Computed values

Compound & Space group & System & Functional & Result \\
\hline
LaAg2 & Imma & - & DFT (PBEsol) & a 4.792 angstrom; b-axis length 7.163 angstrom; lattice parameter c 8.131 angstrom; crystal density 8.440 g/cc; mean nearest-neighbour distance 2.912 angstrom; min. internuclear distance 2.762 angstrom \\
CoRuSi$_2$V$_2$ & Pmn2$_1$ & (100) surface plane, 7.4 Å thick film & DFT (PBE) & surface energy 2.55 J/m2 \\